Computed values

Measurements on In2Ge2O7 (C2/m) find a band gap of 4.43 eV.
Task: estimate the HSE06 result for thortveitite-type indium digermanate (No. 12).
Answer: calculated least direct gap 3.94 eV